K₄Pt₅I₆Cl₁₂ in No. 2 was studied in DFT-HSE06, where its theoretical direct band gap equals 1.98 eV and its theoretical E_gap with SO coupling equals 1.83 eV.
Ni2TaSi in Cmcm was studied in DFT-r2SCAN, where its enthalpy of formation equals -0.53 eV per atom.
Zn₂Co₃O₈ in No. 186 was studied in r2SCAN+U (remark: with a gain too small to trust), where its real-space periodicity of the spiral magnetic order equals 8 Å, its angle away from parallel or antiparallel alignment for the spiral's nearest rotating spins equals 60 deg and its spin-spiral rotation angle per unit length equals 425 ° per nm.
Ti5Sn in P-3m1 was studied in DFT (LDA), where its density equals 5.96 g/cm3, its formation energy with respect to competing phases equals 112 meV atom⁻¹ and its density of states at the Fermi level equals 1.55 per eV per atom.
Within DFT-r2SCAN, SrNiN in No. 131 is found to have a density of 5.36 g/cm3 and a cohesion energy of 4.38 eV per atom.
Within DFT-r2SCAN, Sr₃InRuO₆ in No. 167 (remark: the magnetic order is undecided) is found to have a largest local moment of 0.61 μB, a Js of 0.08 T and an energy of the lowest non-ferromagnetic order relative to the ferromagnetic state of 1 meV per magnetic atom.
Ca₂La₃V₃O₁₃ in No. 176 was studied in DFT-r2SCAN, where its enthalpy of formation equals -3.24 eV per atom.
Within DFT-r2SCAN, LaF in No. 194 is found to have a V/N of 19.7 A^3/atom.
Within DFT-r2SCAN, TlPd₂TiO₅ in No. 156 is found to have a density of 7.77 g/cm3, a formation energy with respect to competing phases of 122 meV atom⁻¹ and a cohesion energy of 4.72 eV per atom.
Within DFT-r2SCAN, Ca₅GeP₂ in No. 15 is found to have a V/N of 26.6 A^3/atom.
Within r2SCAN+rVV10, PtSi₂P₄ in No. 12 (spin-unpolarized) is found to have a theoretical energy gap of 0.35 eV.
AgNiPS4 in P21/m was studied in r2SCAN+rVV10, where its total magnetic moment per atom equals 0.00 μB per atom.